| Compound | Space group | System | Functional | Remark | Surface formation energy [J m-2] |
|---|---|---|---|---|---|
| (001)-oriented TaNb2 surface | I4/mmm | film 9.8 angstroms in thickness | HSE06 | doubtful: it includes the strain energy of another functional's geometry | 2.41 |